Simulation summary

| Formula | Symmetry | Method | Result |
|---|---|---|---|
| Ga5As4Sb | Imm2 | PBEsol | ΘD (elastic) 312.9 K |
| Cl₆CsPbTl | P312, no. 149 | PBEsol | electron effective mass m* 1.70 mₑ |